RPBE on r²SCAN geometries gives the point defect Re_W in tetragonal WSi2 (tungsten disilicide) (I4/mmm, No. 139) (rich limits set by the pure elements or spontaneous vacancies, ignoring other compounds) (remark: not checked against measurements; may not be converged with the cell's size) a heat of solution of bulk rhenium at the W-rich limit of 0.10 eV and a heat of solution of bulk rhenium at the Si-rich limit of -0.81 eV.